## monoclinic BiTe₂ (space group C2/m)
mBEEF results
calculated VBM–CBM gap: 0.43 eV

## kesterite MgCu₂SnSe₄, sheared by +1.5% between the [110] and [001] axes
B3LYP results
calculated VBM–CBM gap: 1.24 eV

## hexagonal TaC₂ (space group P6/mmm), fixed TaB₂ cell
HSEsol results
calculated VBM–CBM gap: 0.00 eV

## monoclinic InAl₃Ga₃P₄Sb₃ (space group Cm)
DD-r2SCANH results
calculated VBM–CBM gap: 0.99 eV

## trigonal TlSiS₃ (space group P3̄1m), under biaxial strain of +0.5% in the (0001) plane
HISS results
calculated VBM–CBM gap: 1.15 eV

## tetragonal BeAg₂PbSe₄ (space group I4̄), fixed BeAg₂GeSe₄ cell
HISS+SOC results
calculated VBM–CBM gap: 1.28 eV

## monoclinic GaSb₃Se₃Te₃ (space group Pm), fixed InSb₃Se₃Te₃ cell
DFT-HSE06 results
calculated VBM–CBM gap: 0.64 eV

## rhombohedral KZn₂BS₃Cl₂ (space group R32)
DFT-HSE06 results
calculated VBM–CBM gap: 4.28 eV

## hexagonal Ta₃Ti₂CN₄ (space group P6̄m2)
DFT-HSE06 results
calculated VBM–CBM gap: 0.00 eV

## orthorhombic InSbSe₃ (space group Cmc2₁), ε_[100] = -1.5%, uniaxial
GW (G₀W₀@HSE06) results
calculated VBM–CBM gap: 0.90 eV
experiment: unstrained InSbSe3 (α, orthorhombic): band gap 1.1 eV

## rhombohedral ZnIn₄P₄Se (space group R3m)
DFT (LDA) results
calculated VBM–CBM gap: 0.63 eV

## Ba2SrLa3Ca6 (space group I4mm)
optB88-vdW results
remark: doubtful: it relaxed to a cell whose proportions differ from the given one's by over 8%
calculated VBM–CBM gap: 0.00 eV